Simulation summary

* Rh(001) on InTaO4(−111) (wolframite structure): r2SCAN+rVV10 (remark: this method failed a lab check: a work of adhesion's change between two substrates) work of separation 1.56 J/m², work of adhesion (at most twice the metal's surface energy) 1.56 J/m², contact angle 120 degrees
* Si covered by a-Sc0.8Al0.2O1.5: dielectric-dependent PBE0 (remark: a learned potential made the glass; this method failed its lab check) computed insulator gap 6.037 eV
* Pt2Si on a 4H-SiC(000-1) substrate: r2SCAN with HSE06 band edges (remark: this method failed its lab check) electron barrier 1.26 eV, hole barrier 1.88 eV [experimental value: Pt2Si on SiC (α): Schottky barrier for electrons 1.26 eV (n-type, polycrystalline silicide contact)]
* Ti3Se4(11-20)/Cs2Se3(110) stack: r2SCAN+rVV10 (remark: this method failed a lab check: work of separation) work of separation 0.50 J/m²
* Nb3Te(100) contact on NdBO3(100): r2SCAN+rVV10 with HSE06 band edges (remark: this method failed a lab check: a barrier's change between two metals on one substrate; 4f levels left out) electron barrier 2.19 eV, hole barrier 4.24 eV
* Ca2SnO4(101)/Ag2GeO3(001) stack: r2SCAN+rVV10 work of separation 1.47 J/m², shortest distance across 2.15 Å, interface dipole -1.75 eV
* Ag on a 4H-SiC(0001) substrate: DFT-r2SCAN interface energy 2.15 J/m²
* junction between Ga0.25Al0.75Sb and InSb0.4375As0.5625 on GaSb(001): HSE06 with spin–orbit coupling (remark: a layer has next to no gap) electron barrier from the first layer into the second -1.171 eV, hole barrier from the first layer into the second -0.139 eV, computed first layer's gap 1.350 eV, computed second layer's gap 0.039 eV